Simulation summary

## W2SSe3 (space group Pmn21), sheet, 3 layers
PBE+D3(BJ) results
remark: doubtful
EA: 4.3 eV